DFT results

lithium zirconium phosphide Li$_2$ZrP$_2$ in P-3m1
functional: HSE06+D3
net spin moment: 0.0 μ_B/atom

As$_4$O$_7$ in R-3m, gap: G0W0
functional: the Bethe-Salpeter equation (on r²SCAN's bands, from G0W0's gap)
calculated excitation energy of the lowest bright exciton (using the G0W0 quasiparticle gap): 4.98 eV

SrIn4PbTe2 in Cmcm
functional: r²SCAN+rVV10
net spin moment: 0.0 μ_B/atom

Li2Ge2NbB3O12 in I-4
functional: r2SCAN
formation energy: -2.4 eV/atom

RbCaSb in P4/nmm
functional: r²SCAN+rVV10
largest Brillouin scattering figure of merit n⁷p²/ρv: 96.8 10⁻⁹ m² s/kg
pressure coefficient of the mean refractive index: 2.24 10⁻³ per GPa
max. stress optical coefficient (SOC): 26.2 per TPa
max. AOFM for longitudinal acoustic waves: 8.22 10⁻¹⁵ s³/kg

nickel lead bismuth sulfide Ni$_3$PbBiS$_2$ in R-3m
functional: PBEsol
electron-phonon resistivity at room temperature along the direction of highest conductivity: 15.75 μΩ-cm
ρ$_{max}$/ρ$_{min}$ over crystal directions: 1.35
Ziman resistivity ρ$_e$-ph at T = 77 K: 3.23 μΩ-cm
phonon-limited temperature coefficient of resistivity α (300 K): 0.36 % per K
Drude relaxation time at room temperature: 17.9 fs
ħω_p (PBEsol): 3.99 eV

SrBiO$_2$Cl in Cmcm
functional: HSE06
ε$_s$: 16

NaMgPt2 in P4/mmm
functional: PBEsol
electron-phonon resistivity at room temperature along the direction of highest conductivity: 3.19 μΩ-cm
ρ$_{max}$/ρ$_{min}$ over crystal directions: 2.07
Ziman resistivity ρ$_e$-ph at T = 77 K: 0.80 μΩ-cm
phonon-limited temperature coefficient of resistivity α (300 K): 0.35 % per K
Drude relaxation time at room temperature: 24.8 fs
ħω_p (PBEsol): 7.15 eV